Computed values

Crystal & Case & Functional & Remark & Standard Gibbs energy change at 25 °C [kJ/mol] \\
\hline
aqueous conversion of [SnCl(OH)(H2O)2] (seesaw, singlet) to [SnCl(OH)(H2O)] (trigonal pyramidal, singlet) & balanced by liquid water & ωB97M-V/SMD//B3LYP-D4 with 12 explicit outer waters and a learned potential's vibrations & not checked against measurements; unsure by about 10 kJ/mol & 2.0 \\
the aqueous conversion of [Sb(C4H4O6)(OH)(H2O)] (seesaw, singlet, ligand bound by 1 alcohol O and 1 carboxyl O, protonated at alcohol O and carboxyl O) to [Sb(C4H4O6)(OH)] (trigonal pyramidal, singlet, ligand bound by 1 alcohol O and 1 carboxyl O, protonated at alcohol O and carboxyl O) & balanced by liquid water; ligand, in any protonation state: L-tartrate & LC-ωPBE-D3(BJ)/SMD//B3LYP-D4 with no outer waters & not checked against measurements & -3.7 \\
formation of trigonal bipyramidal [CdF$_2$(H$_2$O)$_3$] (singlet) from distorted octahedral [CdF$_2$(H$_2$O)$_4$] (singlet) in water & balanced by liquid water & PBE0-D3(BJ)/SMD//B3LYP-D4 with no outer waters & not checked against measurements & -5.3 \\
the aqueous conversion of [Mg(C2O4)(H2O)4] (octahedral, singlet, ligand bound by 2 carboxyl O) to [Mg(C2O4)(H2O)3] (trigonal bipyramidal, singlet, ligand bound by 2 carboxyl O) & balanced by liquid water; ligand, in any protonation state: oxalate & PBE0-D3(BJ)/SMD//B3LYP-D4 with no outer waters & not checked against measurements & 10.0 \\
aqueous conversion of [Fe(CN)2(H2O)4]⁺ (octahedral, sextet, ligand bound by 2 C) to [Fe(CN)(HCN)(OH)(H2O)3]⁺ (octahedral, sextet, ligand bound by 1 C and 1 N, protonated at C) & balanced by liquid water; ligand, in any protonation state: cyanide & ωB97M-V/SMD//B3LYP-D4 with 12 explicit outer waters and a learned potential's vibrations & not checked against measurements; unsure by about 10 kJ/mol & 21.0 \\
the aqueous conversion of [CoF4(H2O)2]⁻ (octahedral, singlet) to [CoF4(H2O)2]⁻ (octahedral, quintet) & - & PBE0-D3(BJ)/SMD//B3LYP-D4 with no outer waters & not checked against measurements & -55.0 \\
aqueous conversion of [CoCl3(H2O)3] (octahedral, singlet) to [CoCl3(H2O)2] (trigonal bipyramidal, quintet) & balanced by liquid water & PBE0-D3(BJ)/SMD//B3LYP-D4 with no outer waters & not checked against measurements & -32.0 \\
aqueous conversion of [Ba(NH3)(H2O)8]²⁺ (capped square antiprismatic, singlet) to [Ba(NH3)(H2O)7]²⁺ (square antiprismatic, singlet) & balanced by liquid water & LC-ωPBE-D3(BJ)/SMD//B3LYP-D4 with no outer waters & not checked against measurements & -15.4 \\
aqueous conversion of [Ta(O2)3(H2O)2]⁻ (distorted dodecahedral, singlet, ligand bound by 6 O) to [Ta(H2O2)(O2)2(OH)2]⁻ (pentagonal bipyramidal, singlet, ligand bound by 4 O and 1 OH, protonated at O and coordinated O) & balanced by liquid water; ligand, in any protonation state: peroxide & PBE0-D3(BJ)/SMD//B3LYP-D4 with no outer waters & not checked against measurements & 2.8 \\
aqueous conversion of [Ti(C3H4O3)(OH)2(H2O)2] (distorted octahedral, singlet, ligand bound by 1 alcohol O and 1 carboxyl O) to [Ti(C3H4O3)(OH)2(H2O)] (trigonal bipyramidal, singlet, ligand bound by 1 alcohol O and 1 carboxyl O) & balanced by liquid water; ligand, in any protonation state: L-lactate & LC-ωPBE-D3(BJ)/SMD//B3LYP-D4 with no outer waters & not checked against measurements & 2.5 \\
aqueous conversion of [YF3(OH)(H2O)4]⁻ (dodecahedral, singlet) to [YF3(OH)(H2O)2]⁻ (octahedral, singlet) & balanced by liquid water & ωB97M-V/SMD//B3LYP-D4 with 12 explicit outer waters and a learned potential's vibrations & not checked against measurements; unsure by about 10 kJ/mol & 10.0 \\
the aqueous conversion of [RuO(H2O)5]²⁺ (octahedral, triplet) to [Ru(OH)2(H2O)4]²⁺ (octahedral, singlet) & balanced by liquid water & r2SCAN-D4/SMD//B3LYP-D4 with no outer waters & not checked against measurements & 16.7 \\
the aqueous conversion of [Cu(C2H7NO)(H2O)]⁺ (linear, singlet, ligand bound by 1 amine N, protonated at alcohol O) to [Cu(C2H7NO)(H2O)2]⁺ (T-shaped, singlet, ligand bound by 1 amine N, protonated at alcohol O) & balanced by liquid water; ligand, in any protonation state: ethanolamine & ωB97M-V/SMD//B3LYP-D4 with 12 explicit outer waters and a learned potential's vibrations & not checked against measurements; unsure by about 10 kJ/mol & 3.0 \\
aqueous conversion of [Ru(HO2)(OH)(H2O)4]²⁺ (octahedral, triplet, ligand bound by 1 O, protonated at O) to [Ru(HO2)(OH)(H2O)4]²⁺ (octahedral, singlet, ligand bound by 1 O, protonated at O) & ligand, in any protonation state: peroxide & LC-ωPBE-D3(BJ)/SMD//B3LYP-D4 with no outer waters & not checked against measurements & 15.6 \\
the aqueous conversion of [Al(C2H3O2)2(H2O)4]⁺ (octahedral, singlet, ligand bound by 2 carboxyl O) to [Al(C2H3O2)2(H2O)3]⁺ (octahedral, singlet, ligand bound by 3 carboxyl O) & balanced by liquid water; ligand, in any protonation state: acetate & LC-ωPBE-D3(BJ)/SMD//B3LYP-D4 with no outer waters & not checked against measurements & 5.2 \\
aqueous conversion of [Cu(C2O4)(OH)]²⁻ (linear, singlet, ligand bound by 1 carboxyl O) to [Cu(C2O4)(OH)]²⁻ (T-shaped, singlet, ligand bound by 2 carboxyl O) & ligand, in any protonation state: oxalate & LC-ωPBE-D3(BJ)/SMD//B3LYP-D4 with no outer waters & not checked against measurements & 1.8 \\
aqueous conversion of [Ce(C6H5O2)(H2O)7]²⁺ (tricapped trigonal prismatic, doublet, ligand bound by 1 phenolic O and 1 phenolic OH, protonated at coordinated phenolic O) to [Ce(C6H5O2)(H2O)7]²⁺ (dodecahedral, doublet, ligand bound by 1 phenolic O, protonated at phenolic O) & ligand, in any protonation state: catecholate & ωB97M-V/SMD//B3LYP-D4 with 12 explicit outer waters and a learned potential's vibrations & not checked against measurements; unsure by about 10 kJ/mol & 13.0 \\
aqueous conversion of [WO2Cl(OH)2(H2O)]⁻ (distorted octahedral, singlet) to [WO2Cl(OH)2]⁻ (square pyramidal, singlet) & balanced by liquid water & r2SCAN-D4/SMD//B3LYP-D4 with no outer waters & not checked against measurements & 2.7 \\
aqueous conversion of [FeCl3(H2O)2]⁻ (trigonal bipyramidal, quintet) to [FeCl3(H2O)]⁻ (tetrahedral, quintet) & balanced by liquid water & LC-ωPBE-D3(BJ)/SMD//B3LYP-D4 with no outer waters & not checked against measurements & -10.8 \\
formation of trigonal bipyramidal [MoOCl$_2$(H$_2$O)$_2$] (singlet) from distorted octahedral [MoOCl$_2$(H$_2$O)$_3$] (singlet) in water & balanced by liquid water & PBE0-D3(BJ)/SMD//B3LYP-D4 with no outer waters & not checked against measurements & -0.3 \\
aqueous conversion of [ZrCl3(OH)(H2O)2] (distorted octahedral, singlet) to [ZrCl3(OH)(H2O)3] (capped trigonal prismatic, singlet) & balanced by liquid water & ωB97M-V/SMD//B3LYP-D4 with no outer waters & not checked against measurements & 20.8 \\
aqueous conversion of [Sb(NH2OH)(OH)3] (seesaw, singlet, ligand bound by 1 amine N, protonated at O on N) to [Sb(NH2O)(OH)2(H2O)] (seesaw, singlet, ligand bound by 1 O on N) & balanced by liquid water; ligand, in any protonation state: hydroxylamine & PBE0-D3(BJ)/SMD//B3LYP-D4 with no outer waters & not checked against measurements & 7.4 \\
aqueous conversion of [Bi(NH3)2(H2O)6]³⁺ (dodecahedral, singlet) to [Bi(NH3)2(H2O)4]³⁺ (pentagonal pyramidal, singlet) & balanced by liquid water & ωB97M-V/SMD//B3LYP-D4 with no outer waters & not checked against measurements & 3.2 \\
the aqueous conversion of [Ce(H2PO4)(H2O)7]²⁺ (square antiprismatic, doublet, ligand bound by 1 phosphoryl O, protonated at phosphoryl O ×2) to [Ce(H2PO4)(H2O)6]²⁺ (capped trigonal prismatic, doublet, ligand bound by 1 phosphoryl O, protonated at phosphoryl O ×2) & balanced by liquid water; ligand, in any protonation state: phosphate & PBE0-D3(BJ)/SMD//B3LYP-D4 with no outer waters & not checked against measurements & -0.6 \\
the aqueous conversion of [VO(H2O2)(O2)(H2O)3]⁺ (distorted pentagonal bipyramidal, singlet, ligand bound by 2 O and 1 OH, protonated at O and coordinated O) to [VO(H2O2)(O2)(H2O)2]⁺ (pentagonal pyramidal, singlet, ligand bound by 2 O and 1 OH, protonated at O and coordinated O) & balanced by liquid water; ligand, in any protonation state: peroxide & ωB97M-V/SMD//B3LYP-D4 with no outer waters & not checked against measurements & 10.0 \\
aqueous conversion of [Co(SO4)(OH)(H2O)4]⁻ (octahedral, quartet, ligand bound by 1 sulfuryl O) to [Co(SO4)(OH)(H2O)2]⁻ (tetrahedral, quartet, ligand bound by 1 sulfuryl O) & balanced by liquid water; ligand, in any protonation state: sulfate & r2SCAN-D4/SMD//B3LYP-D4 with no outer waters & not checked against measurements & 7.3 \\
aqueous conversion of [Si(C7H5O3)(OH)3] (tetrahedral, singlet, ligand bound by 1 carboxyl O, protonated at phenolic O) to [Si(C7H4O3)(OH)2] (tetrahedral, singlet, ligand bound by 1 carboxyl O and 1 phenolic O) & balanced by liquid water; ligand, in any protonation state: salicylate & ωB97M-V/SMD//B3LYP-D4 with no outer waters & not checked against measurements & 9.0 \\
aqueous conversion of [Co(C5H8NO2)(H2O)4]⁺ (octahedral, quartet, ligand bound by 1 amine N and 1 carboxyl O) to [Co(C5H8NO2)(H2O)3]⁺ (trigonal bipyramidal, quartet, ligand bound by 1 amine N and 1 carboxyl O) & balanced by liquid water; ligand, in any protonation state: L-prolinate & r2SCAN-D4/SMD//B3LYP-D4 with no outer waters & not checked against measurements & 17.2 \\
aqueous conversion of [Co(NH3)(OH)(H2O)4]⁺ (octahedral, quartet) to [Co(NH3)(OH)(H2O)3]⁺ (trigonal bipyramidal, quartet) & balanced by liquid water & r2SCAN-D4/SMD//B3LYP-D4 with no outer waters & not checked against measurements; a structure keeps a stray imaginary mode & 2.5 \\
the aqueous conversion of [Zr(C3H4O3)(OH)2(H2O)3] (capped trigonal prismatic, singlet, ligand bound by 1 alcohol O and 1 carboxyl O) to [Zr(C3H5O3)(OH)3(H2O)] (octahedral, singlet, ligand bound by 1 alcohol OH and 1 carboxyl O, protonated at coordinated alcohol O) & balanced by liquid water; ligand, in any protonation state: L-lactate & ωB97M-V/SMD//B3LYP-D4 with 12 explicit outer waters and a learned potential's vibrations & not checked against measurements; unsure by about 10 kJ/mol & 25.0 \\
aqueous conversion of [Ni(C2H3O2)(OH)(H2O)4] (octahedral, triplet, ligand bound by 1 carboxyl O) to [Ni(C2H3O2)(OH)(H2O)3] (octahedral, triplet, ligand bound by 2 carboxyl O) & balanced by liquid water; ligand, in any protonation state: acetate & LC-ωPBE-D3(BJ)/SMD//B3LYP-D4 with no outer waters & not checked against measurements & -7.3 \\
aqueous conversion of [Ga(H2PO4)(OH)(H2O)4]⁺ (octahedral, singlet, ligand bound by 1 phosphoryl O, protonated at phosphoryl O ×2) to [Ga(HPO4)(H2O)4]⁺ (octahedral, singlet, ligand bound by 2 phosphoryl O, protonated at phosphoryl O) & balanced by liquid water; ligand, in any protonation state: phosphate & PBE0-D3(BJ)/SMD//B3LYP-D4 with no outer waters & not checked against measurements & 21.1 \\